Computed values

K2CuMnCl6 [P4/m] by r2SCAN+rVV10 => heat of formation -1.69 eV per atom
NiZrGe [R3m] by PBE => heat of formation -0.77 eV per atom
AlLa2Si2 [Cmcm] by r2SCAN => heat of formation -0.74 eV per atom
KIr4B4 [I4/m] by r2SCAN => heat of formation -0.21 eV per atom